Computed values

GaMe3 adsorbed on bare monoclinic ZrO2(-111) (coverage 0.75 per nm², intact) was studied in RPBE-D3//r2SCAN+rVV10 (remark: not checked against measurements), where its adsorption energy E_ads (negative = exothermic) equals -1.09 eV.